DFT results

At the DFT-LDA level, the (010) surface of Mo2NiB2 (Immm) (4.5 Å film) shows a surface energy σ of 3.44 J m-2.